DFT results

* ordered CoGe0.5Si0.5 in P21, (001) face, 13.5 Å film: LAK (remark: doubtful: it includes the strain energy of another functional's geometry) surface energy 1.74 J/m2
* wurtzite ZnTe, (10-10) face, 3.7 Å film: PBE+D3(BJ) (remark: doubtful: it includes the strain energy of another functional's geometry) surface energy 0.37 J/m2; vs experimental value: ZnTe (F-43m): surface energy = 0.56 J/m² ((110) face, fracture energy, fracture experiments)
* TiSiO4 in Cmmm, (100) face, 12.6 Å film: rigid-ion Morse (force field) surface energy 1.93 J/m2
* PdFe3 in Fm-3m, (110) surface, 4.1 Å film: SevenNet-l3i5 (machine-learned potential) surface energy 1.41 J/m2
* NiCu intermetallic in P4/nmm, (110) face, 3.5 Å film: MEAM (force field) surface energy 1.60 J/m2
* barium zinc fluoride (BaZnF4) in Cmc21, (010) face, 21.8 Å film: r2SCAN+D3(BJ)-ATM surface energy 0.43 J/m2
* ZrWN2 in P-6m2, (11-20) surface, 7.3 Å film: r²SCAN (remark: doubtful: it includes the strain energy of another functional's geometry) surface energy 0.93 J/m2
* CSi2 in Imm2, (100) face, 4.8 Å film: RPBE surface energy 1.72 J/m2
* Lu in P63/mmc, (0001) surface, 10.7 Å film: GGA-PBE (remark: doubtful: it includes the strain energy of another functional's geometry) surface energy 1.28 J/m2
* SnGeO4 in Pmn21, (100) surface, 9.3 Å film: GGA-PBE surface energy 1.45 J/m2
* GdZn in Pm-3m, (110) surface, 5.1 Å film: GGA-PBE surface energy 0.97 J/m2
* MoP2 in Cmc21, (010) surface, 22.5 Å film: r²SCAN (remark: doubtful: it includes the strain energy of another functional's geometry) surface energy 1.36 J/m2
* fct CoPt, (101) face, 13.1 Å film: MACE-MPA-0 (machine-learned potential) surface energy 1.84 J/m2
* sodium bismuth selenide (NaBiSe2) in R3m, (11-20) face, 7.4 Å film: GGA-PBE (remark: doubtful: it includes the strain energy of another functional's geometry) surface energy 0.15 J/m2
* TiNbCu4 intermetallic in Amm2, (110) face, 7.7 Å film: GGA-PBEsol surface energy 2.18 J/m2
* Hf2Al3 intermetallic in Fdd2, (100) face, 7.1 Å film: r²SCAN surface energy 1.93 J/m2